1. MnCr2S4 [I41/amd], Au substituting for Mn, 1 in 4: DFT (PBEsol) (remark: doubtful: the moment doesn't fit the electron count, so bands are partly filled on this k-mesh) net spin magnetic moment per cell 8.777 Bohr magnetons, largest atomic spin magnetic moment 3.836 Bohr magnetons
2. orthorhombic HgO, nitrogen-on-oxygen substitution, sublattice concentration 1/16: DFT-LDA net spin magnetic moment per cell 1 Bohr magnetons, largest atomic spin magnetic moment 0.662 Bohr magnetons